Computed values

In the lab, bulk TaRh (phase not stated) shows a band gap of 0 eV (a metal, no gap).
Task: estimate the r²SCAN+SOC result for TaRh(101) (P4/mmm, no. 123) (4.6 Å thick film).
Answer: calculated bandgap 0.0 eV

Q: What does mBEEF give for CaPdZnGa(11-20) (R3m, no. 160) (6.5 Å thick film)?
A: The calculated bandgap is 0.0 eV.

Task: estimate the HSE06 result for a free-standing 2D crystal of PtVMoSe6 (Cm, no. 8) (number of layers: 1).
Answer: calculated bandgap 0.0 eV

When bulk BaSnO3 (perovskite, Pm-3m) is measured, the band gap is 3.1 eV.
Q: What does HSE06 give for BaSnO3(11-20) (R-3, no. 148) (5.7 Å thick film)?
A: The calculated bandgap is 4.0 eV.

Q: What does r2SCAN give for a slab cut parallel to the (100) plane of Mo2CoB2 (~11 Å thick)?
A: The calculated bandgap is 0.0 eV.

Q: What does HSE06 give for Cu3Si (P63/mmc, no. 194)?
A: The calculated bandgap is 0.0 eV.

Q: What does r2SCAN give for BaCaZn (P4/nmm, no. 129)?
A: The calculated bandgap is 0.0 eV.

Task: estimate the r2SCAN result for a slab cut parallel to the (10-11) plane of MgPd6Ga8 (approximately 12 Å thick, indexed in the ordered unit cell, with Al on the outermost Ga sites).
Answer: calculated bandgap 0.0 eV

Task: estimate the B3LYP result for ordered Ba0.5Sr1.5InGaO5 (P1, no. 1).
Answer: calculated bandgap 3.4 eV

Task: estimate the SG4 result for the (11-20) surface of MgCd4Te5 (R3m) (4.6 Å film).
Answer: calculated bandgap 2.2 eV

Q: What does r2SCAN give for the (100) surface of K2CdSbH (P21/m) (14.1 Å film)?
A: The calculated bandgap is 1.1 eV.

Task: estimate the SCAN+rVV10 result for CsNa5As2 (Immm).
Answer: calculated bandgap 0.2 eV

In experiments on bulk PtS2 (P-3m1), the band gap is 0.95 eV (layer-type structure).
Q: What does HSE06 give for PtS2(001) (Fd-3m, no. 227) (12.5 Å thick film)?
A: The calculated bandgap is 0.9 eV.

Q: What does PBEsol+DMFT give for Fe2Pd2Ni5 (C2/m)?
A: The calculated bandgap is 0.0 eV.

Task: estimate the HISS result for Ba2In2Bi2P (C2/m).
Answer: calculated bandgap 0.0 eV

Q: What does HISS give for Zr2PtGa2(100) (P4/mbm, no. 127) (16.2 Å thick film)?
A: The calculated bandgap is 0.0 eV.